α-cristobalite SiO2(101) with 4.9 single silanols per nm², band of the Si-O stretch of OH bonded to Si (mixed with the motion of the slab's own bonds; the higher in wavenumber of 2 such; 2 modes per cell) at the reacting site after the step O-H* + SiMe2(NMe2)2 → O-SiMe(NMe2)2* + CH4, 1.6 nm² cell | rev-vdW-DF2 (remark: such values missed their lab check in r2SCAN+rVV10; the product may have lower forms) | harmonic band position averaged over modes with intensities as weights: 942 cm-1
β-Si3N4(0001) with 6.0 OH and 6.0 NH per nm², band of the bend of OH bonded to Si (3 modes per cell) at the reacting site after the step O-H* + Hf(NMe2)4 → O-Hf(NMe2)3* + HNMe2, 1.5 nm² cell | rev-vdW-DF2 (remark: such values missed their lab check in r2SCAN+rVV10; the product may have lower forms) | harmonic band position averaged over modes with intensities as weights: 1030 cm-1
clean Ir(111), band of the C-H stretch of CH3 bonded to N (the higher in wavenumber of 2 such; 4 modes per cell) at the reacting site after the step Hf(NMe2)4 → Hf(NMe2)3* + NMe2*, 1.0 nm² per periodic cell | rev-vdW-DF2 (remark: such values missed their lab check in r2SCAN+rVV10; the product may have lower forms) | harmonic band position averaged over modes with intensities as weights: 2908 cm-1
aminated monoclinic HfO2(001) with 3.8 bridging NH2 and 3.8 bridging OH per nm², band of the twist of NH2 bonded to two Hf (one mode per cell) at the reacting site after the step N-H* + MoO2Cl2 → N-MoO2Cl* + HCl, 1.1 nm² per periodic cell | rev-vdW-DF2 (remark: such values missed their lab check in r2SCAN+rVV10; the product may have lower forms) | harmonic wavenumber: 679 cm-1
clean Ru(0001), band of the antisymmetric deformation of CH3 bonded to N (mixed with the umbrella of CH3 bonded to N; the higher in wavenumber of 2 such; 2 modes per cell) at the reacting site before the step NMe2* → MeN=CH2* + H* (earlier: NMe2 is adsorbed alone), 1.0 nm² per periodic cell | PBEsol (remark: such values missed their lab check in r2SCAN+rVV10) | harmonic band position averaged over modes with intensities as weights: 1430 cm-1
3C-SiC (F-43m), B on Si's site next to C on Si's site, 3C polytype, charge 0, Cs symmetry, local vibrational mode: the highest of 6, mostly of atoms other than the defect's C and B, in a phonon gap | PBEsol at r2SCAN's lattice (remark: its lab check passed, but had no case like this) | harmonic wavenumber: 707 cm-1
MgO (magnesium oxide), B incorporated on the Mg sublattice paired with Al incorporated on the Mg sublattice, charge +2, Cs symmetry, local vibrational mode: the highest of 4 | RPBE at r2SCAN's lattice (remark: its lab check passed, but had no case like this) | harmonic vibrational frequency (78-site supercell, single k-point): 1131 cm-1
zinc-blende GaP (F-43m), N on P's site next to O on P's site, charge 0, Cs symmetry, local vibrational mode: the highest of 5 | r2SCAN | harmonic wavenumber: 503 cm-1 | harmonic vibrational frequency (64-site supercell, single k-point): 508 cm-1 | harmonic wavenumber after ¹⁴N → ¹⁵N isotopic substitution at the defect N atom: 487 cm-1
(110) face of zinc-blende ZnS covered with one H2S per outermost zinc atom, with one in three molecules dissociated into SH and H, band of the rock of CH3 bonded to Si (mixed with the antisymmetric Si-C stretch of CH3 bonded to Si; the 2nd highest in wavenumber of 3 such; 2 modes per cell) at the reacting site after the step S-H* + SiMe3(NMe2) → S-SiMe3* + HNMe2, 1.2 nm² per periodic cell | r2SCAN+rVV10 (remark: the product may have lower forms) | harmonic band position averaged over modes with intensities as weights: 775 cm-1 | harmonic wavenumber with deuterium substituted for hydrogen: 631 cm-1
surface-hydroxylated α-Al2O3(0001) with bridge-bonded OH at an areal density of 15.3 nm⁻², band of the C-C stretch of CH bonded to two C and Hf (mixed with the bend of CH bonded to two C and Hf; C-C stretch of CH3 bonded to C; the highest in wavenumber of 4 such; one mode per cell) at the reacting site after the step O-H* + Hf(MeCp)2Me(OMe) → O-Hf(MeCp)2(OMe)* + CH4, 1.4 nm² per periodic cell | rev-vdW-DF2 (remark: such values missed their lab check in r2SCAN+rVV10; the product may have lower forms) | harmonic wavenumber: 1489 cm-1
clean Si(001)-2×1, band of the twist of SiH2 bonded to Cl and Ge (one mode per cell) at the reacting site after the step SiH3Cl(g) → SiH2Cl* + H* (at neighbouring atoms of two dimers in one row (bare Si and bare Ge)), 2.4 nm² cell | rev-vdW-DF2 (remark: the product may have lower forms) | harmonic wavenumber: 645 cm-1
GaAs (gallium arsenide), As vacancy defect paired with Be incorporated on the Ga sublattice, charge +2, C3v symmetry, local vibrational mode: the 2nd highest of 2 | PBEsol at r2SCAN's lattice | harmonic vibrational frequency (64-site supercell, single k-point): 302 cm-1
2H-WSe2 (P63/mmc), P on Se's site, 2H polytype, at the measured lattice, charge 0, C3v symmetry, local vibrational mode: the highest of 2, 2-fold degenerate | HSE06 | harmonic wavenumber: 367 cm-1
GaN (gallium nitride), interstitial N paired with Si incorporated on the Ga sublattice, charge +1, Cs symmetry, local vibrational mode: the 3rd highest of 11, mainly a stretch of N-Si | PBEsol at r2SCAN's lattice | harmonic wavenumber: 811 cm-1
bare InP(110), band of the In-N stretch of N bonded to two C and In (mixed with the skeletal bend at N bonded to two C and In; one mode per cell) at the reacting site after the step SiMe3(NMe2) → SiMe3* + NMe2*, 1.5 nm² cell | r2SCAN+rVV10 (remark: the product may have lower forms) | harmonic wavenumber: 503 cm-1 | harmonic wavenumber with deuterium substituted for hydrogen: 443 cm-1
clean Mo(110), band of the symmetric Si-F stretch of F bonded to Mo and Si (one mode per cell) at the reacting site before the step F* + SiF3* → SiF4 (earlier: SiF4 dissociates at its bond to F), 1.1 nm² per periodic cell | rev-vdW-DF2 (remark: such values missed their lab check in r2SCAN+rVV10) | harmonic wavenumber: 638 cm-1